## trigonal selenium
r2SCAN+D3(BJ) results
ΔE (vs. P3221 phase): 0.00 meV per atom